DFT results

Calculations on NiAlGe (F-43m) with HSE06 yield a density of states N(E) averaged over approximately E_F ± 0.2 eV of 0.271 states/eV per atom and a mean Fermi speed of 11.21 10⁵ m/s. Calculations on MgTaAu2 (I4/mmm) with vdW-DF-cx yield a density of states N(E) averaged over approximately E_F ± 0.2 eV of 0.552 states/eV per atom and a mean Fermi speed of 4.822 10⁵ m/s. Calculations on Hf3PtCu2 (P4/mmm) with TM (remark: doubtful: the cell isn't fully relaxed) yield a density of states N(E) averaged over approximately E_F ± 0.2 eV of 0.909 states/eV per atom. With LDA (VWN), we obtain for HfZrCSb (P63mc) a density of states N(E) averaged over approximately E_F ± 0.2 eV of 0.508 states/eV per atom. Calculations on Mg3Nd (Fm-3m) with PBEsol yield a density of states N(E) averaged over approximately E_F ± 0.2 eV of 2.450 states/eV per atom, a mean Fermi speed of 1.044 10⁵ m/s, a spin polarisation near the Fermi level of 82.12 % and a largest atomic spin magnetic moment of 3.404 μ_B. Experiment gives it an ordered moment of 1.3 μB (DO3, for Nd, 2 K, neutron diffraction). Calculations on Ta2B (R3m) with HSE06 yield a density of states N(E) averaged over approximately E_F ± 0.2 eV of 0.441 states/eV per atom. Calculations on Nb2GaC MAX phase with r2SCAN+D3(BJ)-ATM yield a density of states N(E) averaged over approximately E_F ± 0.2 eV of 0.416 states/eV per atom. With vdW-DF-cx, we obtain for IrAgZn4Si2 (P-6m2) a density of states N(E) averaged over approximately E_F ± 0.2 eV of 0.295 states/eV per atom. Calculations on SnP (R3m) with r2SCAN+rVV10 yield a density of states N(E) averaged over approximately E_F ± 0.2 eV of 0.042 states/eV per atom. Calculations on GeCu (P6_3/mmc) with r²SCAN yield a density of states N(E) averaged over approximately E_F ± 0.2 eV of 0.325 states/eV per atom, a free-carrier plasma energy averaged over all directions of 8.649 eV, an intraband plasma energy for polarisation parallel to the basal plane of 8.962 eV, an intraband plasma energy for polarisation parallel to the c axis of 7.985 eV, a ρ_0λ averaged over transport directions of 7.796 10⁻¹⁶ Ω m² and a basal-plane ρλ of 7.370 10⁻¹⁶ Ω m². Calculations on NiAs-type AuSn (-2.4% (0001) biaxial strain) with PBEsol yield a density of states N(E) averaged over approximately E_F ± 0.2 eV of 0.336 states/eV per atom, a mean Fermi speed of 11.36 10⁵ m/s and a direction-averaged in-plane stress σ_ip (positive for tension) of -3.903 GPa. With HSEsol, we obtain for AgCu8 (I4/mmm) (+1.6% (001) biaxial strain) (remark: doubtful: the k-mesh, or the interpolation on it, may be too coarse) a density of states N(E) averaged over approximately E_F ± 0.2 eV of 0.230 states/eV per atom. Calculations on Ga2BN2Sb (Cm) with PBEsol yield a density of states N(E) averaged over approximately E_F ± 0.2 eV of 0.145 states/eV per atom. With HSE06, we obtain for HfWGeSi3 (P4mm) a density of states N(E) averaged over approximately E_F ± 0.2 eV of 0.210 states/eV per atom. Calculations on NbV2Mo (F-43m) with rSCAN yield a density of states N(E) averaged over approximately E_F ± 0.2 eV of 1.332 states/eV per atom and a mean Fermi speed of 4.256 10⁵ m/s. With HSE12, we obtain for MgPtSi (F-43m) a density of states N(E) averaged over approximately E_F ± 0.2 eV of 0.352 states/eV per atom, a mean Fermi speed of 11.17 10⁵ m/s, an arithmetic mean of the Voigt and Reuss shear moduli of 29.49 GPa, an isotropic Young's modulus in the Voigt–Reuss–Hill (VRH) scheme of 81.92 GPa, a second-order elastic constant C11 of 164.3 GPa and a second-order elastic constant C12 of 102.2 GPa. With HSE06, we obtain for ordered Ta0.5Nb0.5V2 (F-43m) (at the lattice parameters of ZrNbV4) a density of states N(E) averaged over approximately E_F ± 0.2 eV of 1.432 states/eV per atom. Calculations on In3AuBi4 (I-42m) with HSE06 yield a density of states N(E) averaged over approximately E_F ± 0.2 eV of 0.438 states/eV per atom. With PBEsol, we obtain for FePSe (Pmn21) a density of states N(E) averaged over approximately E_F ± 0.2 eV of 0.472 states/eV per atom, a spin polarisation near the Fermi level of -60.74 %, an arithmetic mean of the Voigt and Reuss shear moduli of 114.5 GPa, an isotropic Young's modulus in the Voigt–Reuss–Hill (VRH) scheme of 275.2 GPa, a largest atomic spin magnetic moment of 0.671 μ_B and a Poisson's ratio from the Hill-averaged bulk and shear moduli of 0.201. Calculations on WAg (P4/nmm) with HSE06 yield a density of states N(E) averaged over approximately E_F ± 0.2 eV of 0.310 states/eV per atom. With WC, we obtain for TaZn (P4/mmm) a density of states N(E) averaged over approximately E_F ± 0.2 eV of 0.389 states/eV per atom, a mean Fermi speed of 6.884 10⁵ m/s, a free-carrier plasma energy averaged over all directions of 5.966 eV, an intraband plasma energy for polarisation parallel to the basal plane of 6.807 eV, a ρ_0λ averaged over transport directions of 10.30 10⁻¹⁶ Ω m² and a basal-plane ρλ of 8.100 10⁻¹⁶ Ω m². With PBEsol, we obtain for AgF (P6_3/mmc) a density of states N(E) averaged over approximately E_F ± 0.2 eV of 0.338 states/eV per atom and a mean Fermi speed of 1.370 10⁵ m/s. With HSE06, we obtain for V4CN (C2/m) a density of states N(E) averaged over approximately E_F ± 0.2 eV of 0.459 states/eV per atom. With r²SCAN, we obtain for CuAl7 (Pmmm) (on the lattice of AgAl7) a density of states N(E) averaged over approximately E_F ± 0.2 eV of 0.368 states/eV per atom.